Calculated properties

1. elementary step CCHCHCHCCHC* + O* → CCHCCHCHCC* + OH* on Ru(10-11): rev-vdW-DF2 (remark: not checked against measurements) ΔE of reaction with adsorbates at infinite separation 0.70 eV
2. clean Cu(111), reaction Hf(NEtMe)4 → C12H31HfN4* + H* (by C-H scission; Hf(NEtMe)4 = tetrakis(ethylmethylamido)hafnium) at a full inhibitor layer of acetic acid (bound by AcOH → C2H3O2* + ½ H2; 6.7 per nm²), less one molecule per cell,, A = 1.48 nm² per cell: rev-vdW-DF2//r2SCAN+rVV10 (remark: not checked against measurements; a product has no bond to the surface, and might desorb; the inhibitors move aside, over an unknown barrier) reaction energy from the separated reactants to the adsorbed products 0.17 eV
3. H transfer from adsorbed Cp to the Al/Ir-terminated IrAl(110) surface to form cyclo[CCHCHCHCH]* and H*: RPBE//rev-vdW-DF2 (remark: not checked against measurements) ΔE of reaction with adsorbates at infinite separation 0.34 eV
4. amorphous SiO2 with 4.1 OH/nm², reaction [C2H3O2]* + Hf(NMe2)4 → NMe2* + [C2H3O2]Hf(NMe2)3 (Hf(NMe2)4 = tetrakis(dimethylamido)hafnium) at a full inhibitor layer of acetic acid (bound by AcOH + OH* → C2H3O2* + H2O; 3.4 per nm²), less one molecule per cell,, A = 1.45 nm² per cell: ωB97M-V//r2SCAN+rVV10 (remark: not checked against measurements; one patch of a glass that a learned potential made; the slab has a lower form) reaction energy from the separated reactants to the adsorbed products -1.69 eV, overall energy change of reaction from isolated reactants to isolated products -0.67 eV
5. the reaction iPr-amd* → CH3CH(CH3)NCCH3* + CH3CH(CH3)N* on Si-terminated CoSi2(111), iPr-amd: N,N'-diisopropylacetamidinate: optB88-vdW//rev-vdW-DF2 (remark: not checked against measurements) ΔE of reaction with adsorbates at infinite separation -0.04 eV
6. the reaction CH2* → CH* + H* on Pt(111): r2SCAN+rVV10//rev-vdW-DF2 (remark: not checked against measurements) ΔE of reaction with adsorbates at infinite separation -0.77 eV
7. clean C54-TiSi2(001), reaction Hf(OtBu)4 → Hf(OtBu)3* + OtBu* (Hf(OtBu)4 = tetrakis(tert-butoxo)hafnium), A = 1.57 nm² per cell: rev-vdW-DF2//r2SCAN+rVV10 (remark: not checked against measurements; the slab has a lower form) ΔEr for forming the adsorbed products from the non-interacting reactants, with the surface annealed -3.20 eV
8. amorphous Al2O3 with 7.2 OH/nm², reaction C4H10O3P* + H* → BuPO3H2 at a full inhibitor layer of butylphosphonic acid (bound by BuPO3H2 + OH* → PC4H10O3* + H2O; 5.4 per nm²), A = 1.11 nm² per cell: rev-vdW-DF2//r2SCAN+rVV10 (remark: r2SCAN+rVV10 missed its lab check on layers' densities and losses; one patch of a glass that a learned potential made; other bonds change too; the slab has a lower form) ΔE_rxn (separated products) 0.66 eV